{"formula": "amorphous mixed oxide of indium, gallium and zinc in the atomic proportions 5:1:3", "case": "In atom (bonded to 5 O; 3.85 Å from the defect) at an O vacancy holding one H (charge +1; as H on metal; the missing O was bonded to 3 In and 1 Zn; nearest metals In at 2.0 Å, In at 2.4 Å, In at 2.5 Å, Zn at 2.9 Å and In at 3.4 Å)", "xc": "r2SCAN meta-GGA", "remark": "not checked against measurements; a learned potential made the glass; the structure isn't a minimum in HSE06; without the cell's charged background, about 0.2 eV higher per unit of positive charge; with the core hole its sign may differ", "initial-state In 1s core-level binding energy shift relative to the In average in the defect-free film [eV]": 0.49, "In 1s BE shift (initial state only, same atom, defective minus pristine) [eV]": -0.06}
{"formula": "amorphous In-Ga oxide (In:Ga = 1:1)", "case": "In atom (neighbours O at 2.14, 2.16, 2.22, 2.22 and 2.32 Å; H at 1.87 Å; nearest metal In at 3.17 Å; 1.87 Å from the defect) at interstitial H (charge -1; as H on metal; nearest metals In at 1.9 Å, In at 2.3 Å, In at 2.7 Å, In at 3.2 Å and Ga at 3.4 Å)", "xc": "r2SCAN meta-GGA", "remark": "not checked against measurements; a learned potential made the glass; usually not the lowest form at this charge; without the cell's charged background, about 0.2 eV higher per unit of positive charge; with the core hole its sign may differ", "initial-state In 1s core-level binding energy shift relative to the In average in the defect-free film [eV]": 0.14, "In 1s BE shift (initial state only, same atom, defective minus pristine) [eV]": -0.05}
{"formula": "non-crystalline InGaZnO4", "case": "In atom (bonded to 6 O; 3.47 Å from the defect) at interstitial H (charge -1; as H on metal; nearest metals Zn at 1.7 Å, In at 2.1 Å, Zn at 2.9 Å, Ga at 3.0 Å and In at 3.2 Å)", "xc": "r2SCAN meta-GGA", "remark": "not checked against measurements; a learned potential made the glass; usually not the lowest form at this charge; includes a lasting rearrangement of the glass; without the cell's charged background, about 0.2 eV higher per unit of positive charge; with the core hole its sign may differ", "initial-state In 1s core-level binding energy shift relative to the In average in the defect-free film [eV]": -0.19, "In 1s BE shift (initial state only, same atom, defective minus pristine) [eV]": 0.07}
{"formula": "amorphous mixed oxide of indium, gallium and zinc in the atomic proportions 1:1:2", "case": "In atom (bonded to 6 O; 2.71 Å from the defect) at interstitial H (charge +1; as a hydroxyl; nearest metals Zn at 2.2 Å, Zn at 2.4 Å, Zn at 2.5 Å, Ga at 2.5 Å and In at 2.7 Å)", "xc": "r2SCAN meta-GGA", "remark": "not checked against measurements; a learned potential made the glass; without the cell's charged background, about 0.2 eV higher per unit of positive charge; with the core hole its sign may differ", "initial-state In 1s core-level binding energy shift relative to the In average in the defect-free film [eV]": 0.16, "In 1s BE shift (initial state only, same atom, defective minus pristine) [eV]": 0.35}
{"formula": "In-Zn-O in the amorphous phase (In:Zn at. ratio 1:1)", "case": "In atom (bonded to 5 O; to 6 O without the defect; 2.61 Å from the defect) at an O vacancy (charge +2; the missing O was bonded to 3 In; nearest metals In at 1.9 Å, In at 2.1 Å, In at 2.6 Å, Zn at 2.9 Å and Zn at 3.3 Å)", "xc": "r2SCAN meta-GGA", "remark": "not checked against measurements; a learned potential made the glass; without the cell's charged background, about 0.2 eV higher per unit of positive charge; with the core hole its sign may differ", "initial-state In 1s core-level binding energy shift relative to the In average in the defect-free film [eV]": 0.01, "In 1s BE shift (initial state only, same atom, defective minus pristine) [eV]": 0.12}
{"formula": "non-crystalline In2O3", "case": "In atom (bonded to 6 O; 2.73 Å from the defect) at interstitial H (charge +1; as a hydroxyl; nearest metals In at 2.5 Å, In at 2.6 Å, In at 2.7 Å, In at 2.7 Å and In at 2.7 Å)", "xc": "r2SCAN meta-GGA", "remark": "not checked against measurements; a learned potential made the glass; without the cell's charged background, about 0.2 eV higher per unit of positive charge; with the core hole its sign may differ", "initial-state In 1s core-level binding energy shift relative to the In average in the defect-free film [eV]": -0.01, "In 1s BE shift (initial state only, same atom, defective minus pristine) [eV]": 0.19}
{"formula": "amorphous mixed oxide of indium, gallium and zinc in the atomic proportions 2:1:1", "case": "In atom (bonded to 4 O and 1 H; to 5 O without the defect; 1.93 Å from the defect) at interstitial H (charge -1; as H on metal; nearest metals In at 1.9 Å, In at 1.9 Å, In at 2.9 Å, Zn at 3.3 Å and Ga at 3.4 Å)", "xc": "r2SCAN meta-GGA", "remark": "not checked against measurements; a learned potential made the glass; usually not the lowest form at this charge; without the cell's charged background, about 0.2 eV higher per unit of positive charge; with the core hole its sign may differ", "initial-state In 1s core-level binding energy shift relative to the In average in the defect-free film [eV]": 0.03, "In 1s BE shift (initial state only, same atom, defective minus pristine) [eV]": 0.40}
{"formula": "amorphous mixed oxide of indium, gallium and zinc in the atomic proportions 3:1:2", "case": "In atom (bonded to 5 O; 2.90 Å from the defect) at interstitial H (charge +1; as a hydroxyl; nearest metals Zn at 2.5 Å, Ga at 2.5 Å, In at 2.6 Å, In at 2.8 Å and In at 2.9 Å)", "xc": "r2SCAN meta-GGA", "remark": "not checked against measurements; a learned potential made the glass; without the cell's charged background, about 0.2 eV higher per unit of positive charge; with the core hole its sign may differ", "initial-state In 1s core-level binding energy shift relative to the In average in the defect-free film [eV]": 0.21, "In 1s BE shift (initial state only, same atom, defective minus pristine) [eV]": 0.26}
{"formula": "amorphous mixed oxide of indium, gallium and zinc in the atomic proportions 10:1:1", "case": "In atom (bonded to 5 O; to 6 O without the defect; 2.64 Å from the defect) at an O vacancy (charge 0; the missing O was bonded to 3 In; nearest metals In at 1.5 Å, In at 1.9 Å, In at 2.6 Å, In at 3.0 Å and In at 3.5 Å)", "xc": "r2SCAN meta-GGA", "remark": "not checked against measurements; a learned potential made the glass; with the core hole its sign may differ", "initial-state In 1s core-level binding energy shift relative to the In average in the defect-free film [eV]": 0.16, "In 1s BE shift (initial state only, same atom, defective minus pristine) [eV]": 0.27}
{"formula": "amorphous mixed oxide of indium, gallium and zinc in the atomic proportions 4:2:3", "case": "In atom (bonded to 5 O; 3.64 Å from the defect) at an O vacancy holding one H (charge -1; as H on metal; the missing O was bonded to 3 In; nearest metals In at 1.4 Å, In at 2.1 Å, In at 2.3 Å, Zn at 2.9 Å and Zn at 3.3 Å)", "xc": "r2SCAN meta-GGA", "remark": "not checked against measurements; a learned potential made the glass; it may ionize in a larger cell; metals trap two of the electrons, and in HSE06 such forms are almost never as stable as charge +1; without the cell's charged background, about 0.2 eV higher per unit of positive charge; with the core hole its sign may differ", "initial-state In 1s core-level binding energy shift relative to the In average in the defect-free film [eV]": -0.19, "In 1s BE shift (initial state only, same atom, defective minus pristine) [eV]": 0.00}
{"formula": "In-Ga-O in the amorphous phase (In:Ga at. ratio 1:2)", "case": "In atom (with a share of the trapped electrons; neighbours O at 2.13, 2.23, 2.32 and 2.64 Å; nearest metal In at 2.88 Å; 2.04 Å from the defect) at an O vacancy holding one H (charge -1; as H on metal; the missing O was bonded to 4 In; nearest metals In at 2.0 Å, In at 2.1 Å, In at 2.2 Å, In at 2.8 Å and Ga at 3.3 Å)", "xc": "r2SCAN meta-GGA", "remark": "not checked against measurements; a learned potential made the glass; metals trap two of the electrons, and in HSE06 such forms are almost never as stable as charge +1; without the cell's charged background, about 0.2 eV higher per unit of positive charge; with the core hole its sign may differ", "initial-state In 1s core-level binding energy shift relative to the In average in the defect-free film [eV]": 0.55, "In 1s BE shift (initial state only, same atom, defective minus pristine) [eV]": 0.19}
{"formula": "amorphous mixed oxide of indium, gallium and zinc in the atomic proportions 4:1:1", "case": "In atom (bonded to 5 O; 3.64 Å from the defect) at an O vacancy holding one H (charge -1; as H on metal; the missing O was bonded to 3 In and 1 Zn; nearest metals Zn at 1.6 Å, In at 2.1 Å, In at 2.2 Å, In at 3.6 Å and In at 3.7 Å)", "xc": "r2SCAN meta-GGA", "remark": "not checked against measurements; a learned potential made the glass; it may ionize in a larger cell; metals trap two of the electrons, and in HSE06 such forms are almost never as stable as charge +1; includes a lasting rearrangement of the glass; without the cell's charged background, about 0.2 eV higher per unit of positive charge; with the core hole its sign may differ", "initial-state In 1s core-level binding energy shift relative to the In average in the defect-free film [eV]": -0.49, "In 1s BE shift (initial state only, same atom, defective minus pristine) [eV]": -0.09}
{"formula": "In-Ga-O in the amorphous phase (In:Ga at. ratio 2:1)", "case": "In atom (bonded to 6 O; 3.58 Å from the defect) at interstitial H (charge +1; as a hydroxyl; nearest metals In at 2.6 Å, In at 2.6 Å, In at 2.9 Å, In at 3.2 Å and Ga at 3.4 Å)", "xc": "r2SCAN meta-GGA", "remark": "not checked against measurements; a learned potential made the glass; without the cell's charged background, about 0.2 eV higher per unit of positive charge; with the core hole its sign may differ", "initial-state In 1s core-level binding energy shift relative to the In average in the defect-free film [eV]": -0.19, "In 1s BE shift (initial state only, same atom, defective minus pristine) [eV]": 0.07}
{"formula": "amorphous In-Ga-Zn oxide (In:Ga:Zn = 3:2:1)", "case": "In atom (bonded to 5 O; 2.47 Å from the defect) at interstitial H (charge +1; as a hydroxyl; nearest metals In at 2.5 Å, In at 2.7 Å, In at 2.7 Å, In at 2.9 Å and Ga at 2.9 Å)", "xc": "r2SCAN meta-GGA", "remark": "not checked against measurements; a learned potential made the glass; without the cell's charged background, about 0.2 eV higher per unit of positive charge; with the core hole its sign may differ", "initial-state In 1s core-level binding energy shift relative to the In average in the defect-free film [eV]": 0.08, "In 1s BE shift (initial state only, same atom, defective minus pristine) [eV]": 0.15}
{"formula": "amorphous mixed oxide of indium, gallium and zinc in the atomic proportions 3:1:1", "case": "In atom (bonded to 6 O; 3.35 Å from the defect) at an O vacancy holding one H (charge +1; as H on metal; the missing O was bonded to 2 In, 1 Ga and 1 Zn; nearest metals Ga at 1.9 Å, In at 2.4 Å, In at 2.5 Å, Zn at 2.6 Å and In at 3.4 Å)", "xc": "r2SCAN meta-GGA", "remark": "not checked against measurements; a learned potential made the glass; without the cell's charged background, about 0.2 eV higher per unit of positive charge; with the core hole its sign may differ", "initial-state In 1s core-level binding energy shift relative to the In average in the defect-free film [eV]": 0.00, "In 1s BE shift (initial state only, same atom, defective minus pristine) [eV]": -0.07}